Calculated properties

r2SCAN+rVV10, for the best-conducting or the mean polarisation predicts that Ca2InS3 in P-3m1 (remark: above a zero of ε1 at 0.23 eV that is too damped to count) has a first plasmon energy E_p (best-conducting or mean polarisation) of 0.58 eV.
r2SCAN, for the best-conducting or the mean polarisation predicts that Pd₂Al₂GeSi in Pnma, orthorhombic (remark: above a zero of ε1 at 2.13 eV that is too damped to count) has a first plasmon energy E_p (best-conducting or mean polarisation) of 16.88 eV.